{"formula": "bare Mo(110) versus amorphous SiO2 with 4.1 OH per nm²", "case": "initial uptake of tricarbonyl(cycloheptatriene)molybdenum after the inhibitor ethanol (100 Pa; a layer with a one-molecule gap in each cell wherever it stays), precursor at 10 Pa", "xc": "transition-state theory on r²SCAN+rVV10 (no better than guessing on published processes)", "remark": "this method missed its lab check on sticking probabilities; first steps on ideal surfaces, not a film's selectivity; one patch of a glass that a learned potential made; the slab has a lower form; this approach missed its lab check on selectivity; uptake on Mo(110) is rough; uptake on SiO2 may be too low", "decadic logarithm of the uptake rate ratio r(Mo(110))/r(SiO2) at 150 °C": -7.3}